VMoGeSi3 in Amm2
functional: PET-OMAD-S (machine-learned potential)
volume: 13.3 Å³/atom